At the DFT-PBEsol level, monoclinic TiTa2W8 (C2/m, No. 12) (remark: without LO-TO splitting) shows a highest zone-center phonon of 298 cm⁻¹.
According to DFT-PBEsol, orthorhombic V2TiMoO8 (Immm, No. 71) (remark: without LO-TO splitting) has a highest zone-center phonon of 690 cm⁻¹.
According to EAM (force field), trigonal Mg6PtAg2 (P-3m1, No. 164) (remark: without LO-TO splitting) has a highest zone-center phonon of 309 cm⁻¹.
At the DFT-PBEsol level, monoclinic La4BBrCl4 (C2/m, No. 12) (remark: without LO-TO splitting) shows a highest zone-center phonon of 375 cm⁻¹.
According to DFT-PBEsol, orthorhombic Sr3Cu2O5 (Immm, No. 71) (remark: without LO-TO splitting) has a highest zone-center phonon of 522 cm⁻¹.
According to MACE-MPA-0 (machine-learned potential), orthorhombic Ni2VP3 (Pmc2_1, No. 26) (remark: without LO-TO splitting) has a highest zone-center phonon of 349 cm⁻¹.
At the DFT-PBEsol level, tetragonal CaZn2AlSi (I-4m2, No. 119) (remark: without LO-TO splitting) shows a highest zone-center phonon of 272 cm⁻¹.
According to PET-MAD-S 1.6+D3(BJ) (machine-learned potential), monoclinic Sn3S4Se2 (C2/m, No. 12) (remark: without LO-TO splitting) has a highest zone-center phonon of 331 cm⁻¹.
At the PET-OMAD-S (machine-learned potential) level, tetragonal YRh2Ga2 (P4/nmm, No. 129) (remark: without LO-TO splitting) shows a highest zone-center phonon of 275 cm⁻¹.
At the Stillinger-Weber (force field) level, orthorhombic CdHg2S3 (Cmc2_1, No. 36) (remark: without LO-TO splitting) shows a highest zone-center phonon of 362 cm⁻¹.
According to SevenNet-l3i5 (machine-learned potential), tetragonal Ni2AgSi (P4/mmm, No. 123) (remark: without LO-TO splitting) has a highest zone-center phonon of 340 cm⁻¹.
According to SevenNet-0+D3(BJ) (machine-learned potential), SrS2O6 (R3) (remark: without LO-TO splitting) has a highest zone-center phonon of 1132 cm⁻¹.
According to SevenNet-l3i5+D3(BJ) (machine-learned potential), InGa2AlS6 (C2/c) (remark: without LO-TO splitting) has a highest zone-center phonon of 390 cm⁻¹.
According to rVV10, monoclinic InSb3S6 (P2_1/m, No. 11) (remark: without LO-TO splitting) has a highest zone-center phonon of 284 cm⁻¹.
According to DFT-PBEsol, HfPtZn (Cmcm) (remark: without LO-TO splitting) has a highest zone-center phonon of 226 cm⁻¹.
According to MACE-MPA-0 (machine-learned potential), AuAg2Sn (I-4m2) (remark: without LO-TO splitting) has a highest zone-center phonon of 119 cm⁻¹.
At the PET-OMat-S (machine-learned potential) level, rhombohedral Sc4Pd2AuGa (R-3m, No. 166) (remark: without LO-TO splitting) shows a highest zone-center phonon of 221 cm⁻¹.
According to SevenNet-0 (machine-learned potential), rhombohedral MgSc2Hf (R-3m, No. 166) (remark: without LO-TO splitting) has a highest zone-center phonon of 167 cm⁻¹.
At the MACE-MPA-0 (machine-learned potential) level, La2ScTe2S2 (I4/mmm) (remark: without LO-TO splitting) shows a highest zone-center phonon of 453 cm⁻¹.
According to DFT-PBEsol, tetragonal ZrPd2Au (I4/mmm, No. 139) (remark: without LO-TO splitting) has a highest zone-center phonon of 182 cm⁻¹.
At the SevenNet-0 (machine-learned potential) level, rhombohedral ordered Cd0.5Zn0.5S0.75Se0.25 (R3m, No. 160) (remark: without LO-TO splitting) shows a highest zone-center phonon of 291 cm⁻¹.
At the DFT-PBEsol level, tetragonal YVGe (P4/nmm, No. 129) (remark: without LO-TO splitting) shows a highest zone-center phonon of 288 cm⁻¹.
At the DFT-PBEsol level, Pd7Al3 (C2/m) (remark: without LO-TO splitting) shows a highest zone-center phonon of 317 cm⁻¹.
At the DFT-PBEsol level, Ru3Ir2NiAl2 (P4/mmm) (remark: without LO-TO splitting) shows a highest zone-center phonon of 356 cm⁻¹.
According to PET-OMAD-S (machine-learned potential), Sc5Al3 (P4/mmm) (remark: without LO-TO splitting) has a highest zone-center phonon of 287 cm⁻¹.
According to DFT-PBEsol, hexagonal PtAg5 (P-62m, No. 189) (remark: without LO-TO splitting) has a highest zone-center phonon of 183 cm⁻¹.
At the DFT-PBEsol level, monoclinic Pd8AgZn2 (C2/m, No. 12) (remark: without LO-TO splitting) shows a highest zone-center phonon of 220 cm⁻¹.
According to DFT-PBEsol, monoclinic ordered Mg0.5Cd0.5S0.5Se0.5 (Cm, No. 8) (remark: without LO-TO splitting) has a highest zone-center phonon of 328 cm⁻¹.
At the PET-OMat-S (machine-learned potential) level, tetragonal YTi2Ga2 (I4/mmm, No. 139) (remark: without LO-TO splitting) shows a highest zone-center phonon of 228 cm⁻¹.
According to DFT-PBEsol, tetragonal Sc2AgGa2 (P4/mbm, No. 127) (remark: without LO-TO splitting) has a highest zone-center phonon of 278 cm⁻¹.
According to PET-MAD-S 1.6+D3(BJ) (machine-learned potential), tetragonal In3PAs2 (I-4m2, No. 119) (remark: without LO-TO splitting) has a highest zone-center phonon of 300 cm⁻¹.
At the MACE-MPA-0 (machine-learned potential) level, orthorhombic Sc2MnRh3 (Cmmm, No. 65) (remark: without LO-TO splitting) shows a highest zone-center phonon of 240 cm⁻¹.